- InAl$_6$P$_4$As$_3$ in R3m, #160, V$_\text{P}$ (q = 0) center (site 1 of 4), 42-atom cell, from the pure elements: MACE-MPA-0 (machine-learned potential) (remark: doubtful) formation energy 3.63 eV
- intermetallic Ag$_3$Sn in P6$_3$/mmc, #194, Sn$_\text{Ag}$ (q = 0) center, 24-atom cell, Sn-rich: HSE (remark: doubtful: it includes the strain energy of another functional's geometry) formation energy 0.75 eV